| crystal | symmetry | system | functional | remark | N(E) within ~0.4 eV of E$_{F}$ [states/eV per atom] |
|---|---|---|---|---|---|
| ZnSnBaSb$_{2}$ | Cc | sulfur-on-antimony substitution (S$_{\mathrm{Sb}}$) (8-fold site), sublattice concentration 1/12 | r²SCAN | doubtful | 0.185 |